{"compound": "Fr2WF6", "space_group": "Fm-3m", "system": "Sb incorporated on the W sublattice (SbW), 1 in 4", "method": "MS2", "remark": "doubtful: it includes the strain energy of another functional's geometry", "substitutional energy [eV]": -1.6}
{"compound": "Ca2PtAu (010) surface", "space_group": "P2_1/m", "system": "4.4 Å film", "method": "GGA-PBEsol", "WF [eV]": 3.2}
{"compound": "FeNiAs", "space_group": "P-62m", "method": "HSEsol", "remark": "not the ground state", "density of states N(E) averaged over approximately E_F ± 0.4 eV [states/eV per atom]": 0.254, "spin polarization P close to the Fermi level [%]": 22.68, "largest atomic spin magnetic moment [μ_B]": 3.055}
{"compound": "B20 PdAl", "method": "HSE06", "density of states N(E) averaged over approximately E_F ± 0.4 eV [states/eV per atom]": 0.229}